DFT results

In3AuLa [I4mm, No. 107] by r²SCAN -> spectral width of the hyperbolic regime 0.00 eV, interband ε2 averaged over 800–2500 nm 40
Sc6GeS5 [C2/m] by r²SCAN -> spectral width of the hyperbolic regime 0.00 eV, interband ε2 averaged over 800–2500 nm 3.8
SnSc2S [R-3m, No. 166] by r²SCAN -> spectral width of the hyperbolic regime 0.00 eV, interband ε2 averaged over 800–2500 nm 32
NiCaNa [P-3m1, No. 164] by r²SCAN -> spectral width of the hyperbolic regime 0.00 eV, interband ε2 averaged over 800–2500 nm 16
Hf4GeAs3 [P-3m1, No. 164] by r²SCAN -> spectral width of the hyperbolic regime 0.00 eV, interband ε2 averaged over 800–2500 nm 27
Pt9PdMg2 [P4/mmm, No. 123] by r²SCAN -> spectral width of the hyperbolic regime 0.00 eV, interband ε2 averaged over 800–2500 nm 70
Ta3Ag2TeS6 [Amm2, No. 38] by r²SCAN -> spectral width of the hyperbolic regime 0.13 eV, interband ε2 averaged over 800–2500 nm 1.9
Mg4Y3 [I4/mmm, No. 139] by r²SCAN -> spectral width of the hyperbolic regime 0.00 eV, interband ε2 averaged over 800–2500 nm 33